tetragonal LiAu5Al (P4/mmm) by r2SCAN+SOC → D(E) averaged from about 0.2 eV below to about 0.2 eV above EF 0.283 states/eV per atom
hexagonal AgTaCu2 (P-6m2) by rev-vdW-DF2 → D(E) averaged from about 0.2 eV below to about 0.2 eV above EF 0.546 states/eV per atom, mean Fermi velocity ⟨vF⟩ 5.315 10⁵ m/s
tetragonal MgWRh2 (P4/mmm), (100) biaxial strain, ε = +1.5% by r2SCAN+SOC → D(E) averaged from about 0.2 eV below to about 0.2 eV above EF 0.603 states/eV per atom, mean Fermi velocity ⟨vF⟩ 5.263 10⁵ m/s, mean in-plane stress (negative in compression) 4.621 GPa
MgTiGa2 (P4/mmm), +1.6% uniaxial strain along [001], other dimensions held by HSE06 hybrid DFT → D(E) averaged from about 0.2 eV below to about 0.2 eV above EF 0.282 states/eV per atom, mean Fermi velocity ⟨vF⟩ 6.837 10⁵ m/s, strain-induced change in total energy 2.241 meV/atom, uniaxial stress σ (positive in tension) 2.710 GPa
Ru5Cu (P-6m2) by r2SCAN meta-GGA → D(E) averaged from about 0.2 eV below to about 0.2 eV above EF 0.822 states/eV per atom, directionally averaged bare plasma frequency 6.742 eV, Drude ħω_p (ab-plane component) 7.521 eV, ħω_p,c 4.822 eV, direction-averaged resistivity scaling figure of merit (ρ0λ) 6.088 10⁻¹⁶ Ω m², ab-plane ρ × λ 4.991 10⁻¹⁶ Ω m²
orthorhombic Y2PdAuAl4 (Amm2) by HSE06 hybrid DFT → D(E) averaged from about 0.2 eV below to about 0.2 eV above EF 0.199 states/eV per atom
TaNi3 (Pm-3m) by LAK → D(E) averaged from about 0.2 eV below to about 0.2 eV above EF 1.855 states/eV per atom, mean Fermi velocity ⟨vF⟩ 1.300 10⁵ m/s
rhombohedral NiCoO2 (R-3m), under biaxial strain of +3.6% in the (0001) plane, other dimensions fixed by r2SCAN-L → D(E) averaged from about 0.2 eV below to about 0.2 eV above EF 0.326 states/eV per atom, mean Fermi velocity ⟨vF⟩ 2.750 10⁵ m/s, strain-induced change in total energy 27.42 meV/atom, mean in-plane stress (negative in compression) 12.37 GPa
cubic Mg3AuN (Pm-3m) by HSE06 hybrid DFT → D(E) averaged from about 0.2 eV below to about 0.2 eV above EF 0.246 states/eV per atom, arithmetic mean of the Voigt and Reuss shear moduli 52.82 GPa, Hill Young's modulus EH 132.5 GPa, C11 152.7 GPa, C12 58.22 GPa, C44 56.91 GPa
LaRhAl4Si2 (P4/mmm) by DFT-LDA → D(E) averaged from about 0.2 eV below to about 0.2 eV above EF 0.317 states/eV per atom
trigonal RbLiZnF6 (P312), +1.5% [0001] uniaxial strain, lateral dimensions fixed by DFT (PBEsol) (remark: doubtful: the average over energy may be far from the value at the Fermi level itself, and can even change the other way) → D(E) averaged from about 0.2 eV below to about 0.2 eV above EF 1.252 states/eV per atom
tetragonal NbPt2 (I4/mmm) by rev-vdW-DF2 → D(E) averaged from about 0.2 eV below to about 0.2 eV above EF 0.473 states/eV per atom, mean Fermi velocity ⟨vF⟩ 4.711 10⁵ m/s
tetragonal In3N2P (I-4m2) by HSE06 hybrid DFT → D(E) averaged from about 0.2 eV below to about 0.2 eV above EF 0.092 states/eV per atom
fluorite-type nickel disilicide, (110) biaxial strain, ε = +1.5% by HISS → D(E) averaged from about 0.2 eV below to about 0.2 eV above EF 0.226 states/eV per atom, mean Fermi velocity ⟨vF⟩ 7.667 10⁵ m/s, strain-induced change in total energy 3.978 meV/atom, mean in-plane stress (negative in compression) 4.115 GPa
rhombohedral ordered AlP0.5As0.5 (R-3m), under biaxial strain of +2.4% in the (0001) plane, other dimensions fixed by r2SCAN meta-GGA → D(E) averaged from about 0.2 eV below to about 0.2 eV above EF 0.316 states/eV per atom, strain-induced change in total energy 13.78 meV/atom, mean in-plane stress (negative in compression) 5.051 GPa
tetragonal Zr4PdAu (I422), in the unit cell of Zr4PdCu by DFT (PBEsol) → D(E) averaged from about 0.2 eV below to about 0.2 eV above EF 0.981 states/eV per atom
monoclinic SnWS4 (P2/m) by DFT-LDA → D(E) averaged from about 0.2 eV below to about 0.2 eV above EF 0.281 states/eV per atom
cubic Y2AuPd (Fm-3m), in the unit cell of Y2RhPd by MS2 → D(E) averaged from about 0.2 eV below to about 0.2 eV above EF 0.655 states/eV per atom, mean Fermi velocity ⟨vF⟩ 5.755 10⁵ m/s
hexagonal LaIr3Ge2 (P6/mmm) by r2SCAN meta-GGA → D(E) averaged from about 0.2 eV below to about 0.2 eV above EF 0.329 states/eV per atom, directionally averaged bare plasma frequency 4.959 eV, Drude ħω_p (ab-plane component) 2.846 eV, ħω_p,c 7.588 eV, direction-averaged resistivity scaling figure of merit (ρ0λ) 17.54 10⁻¹⁶ Ω m², ab-plane ρ × λ 40.46 10⁻¹⁶ Ω m²
MgPd5Se (P4/mmm), on the lattice of MgPd5Te by vdW-DF-cx → D(E) averaged from about 0.2 eV below to about 0.2 eV above EF 0.333 states/eV per atom
cubic WV (Pm-3m) by optB88-vdW+SOC → D(E) averaged from about 0.2 eV below to about 0.2 eV above EF 0.788 states/eV per atom
tetragonal Rh5Al (P4/mmm) by DFT (PBEsol) → D(E) averaged from about 0.2 eV below to about 0.2 eV above EF 1.080 states/eV per atom, directionally averaged bare plasma frequency 6.161 eV, Drude ħω_p (ab-plane component) 6.747 eV, direction-averaged resistivity scaling figure of merit (ρ0λ) 6.162 10⁻¹⁶ Ω m², ab-plane ρ × λ 5.133 10⁻¹⁶ Ω m², ρλ along the c-axis 10.29 10⁻¹⁶ Ω m²
tetragonal Mn2AlGe (I4mm) by r2SCAN+rVV10 (remark: doubtful: the average over energy may be far from the value at the Fermi level itself, and can even change the other way) → D(E) averaged from about 0.2 eV below to about 0.2 eV above EF 0.581 states/eV per atom
Ca2Mg3Cu (R-3m) by r2SCAN+D4 → D(E) averaged from about 0.2 eV below to about 0.2 eV above EF 0.643 states/eV per atom
cubic Sc6TaSbO2 (Fm-3m), in the unit cell of Sc6TaNbO2 by HSE06 hybrid DFT → D(E) averaged from about 0.2 eV below to about 0.2 eV above EF 1.014 states/eV per atom
BaPbNb2O6 (Fm-3m), at 7.5 GPa by AM05 → D(E) averaged from about 0.2 eV below to about 0.2 eV above EF 0.288 states/eV per atom
tetragonal Y3Fe2Hg (P4/mmm) by HISS (remark: not the ground state) → D(E) averaged from about 0.2 eV below to about 0.2 eV above EF 0.418 states/eV per atom, spin polarization near the Fermi level 14.08 %, highest spin magnetic moment among all atomic sites 3.521 μB
orthorhombic WGa (Cmcm) by r2SCAN meta-GGA → D(E) averaged from about 0.2 eV below to about 0.2 eV above EF 0.586 states/eV per atom, mean Fermi velocity ⟨vF⟩ 4.973 10⁵ m/s
monoclinic Mo3Cu (P2/m), in the unit cell of Mo3Ag by HSE06 hybrid DFT → D(E) averaged from about 0.2 eV below to about 0.2 eV above EF 0.567 states/eV per atom, mean Fermi velocity ⟨vF⟩ 4.502 10⁵ m/s
orthorhombic V5Pd (Cmmm) by vdW-DF → D(E) averaged from about 0.2 eV below to about 0.2 eV above EF 1.025 states/eV per atom
trigonal As5P3 (P3m1), uniaxial strain ε = +3% along [11-20] by vdW-DF-cx → D(E) averaged from about 0.2 eV below to about 0.2 eV above EF 0.167 states/eV per atom, strain-induced change in total energy 6.344 meV/atom, uniaxial stress σ (positive in tension) 2.863 GPa
cubic ScMn5 (F-43m) by PBEsol+SOC (remark: not the ground state) → D(E) averaged from about 0.2 eV below to about 0.2 eV above EF 2.479 states/eV per atom, highest spin magnetic moment among all atomic sites 3.825 μB, maximum absolute local orbital moment 0.013 μB